DFT results

Q: What does one-shot HSE06 on r²SCAN+rVV10 orbitals and geometries give for a substrate-free ZrO2 film 5 cation layers thick, cut parallel to the (101) plane of the tetragonal P42/nmc crystal (indices for (a, b, c) = (3.6, 3.6, 5.2) Å, 2 H2O(ads) per 45 Å² on each side) (remark: not checked against measurements; sensitive to the arrangement of H)?
A: The ionisation energy minus that of the adsorbate-free film (taken from the bulk valence band edge, mean of both sides) is -0.61 eV.

Q: What does one-shot HSE06 on r²SCAN+rVV10 orbitals and geometries give for a substrate-free HfO2 film 8 cation layers thick, cut parallel to the (110) plane of the monoclinic P21/c crystal (with 5 adsorbed H2O per face in a 38 Å² surface unit cell) (remark: not checked against measurements; some molecules are loosely bound and turn easily; sensitive to the arrangement of H)?
A: The ionisation energy minus that of the adsorbate-free film (taken from the bulk valence band edge, mean of both sides) is 0.50 eV.

Task: estimate the one-shot HSE06 on r²SCAN+rVV10 orbitals and geometries result for a freestanding (100)-oriented Hf0.5Zr0.5O2 thin film 6 cation layers thick, cut from the ferroelectric orthorhombic Pca2_1 phase (3 H2O adsorbed for every 26 Å² of each face, alternately stacked Hf and Zr planes, polar direction parallel to c) (remark: not checked against measurements; some molecules are loosely bound and turn easily; sensitive to the arrangement of H).
Answer: ionisation energy minus that of the adsorbate-free film (taken from the bulk valence band edge, mean of both sides) -1.99 eV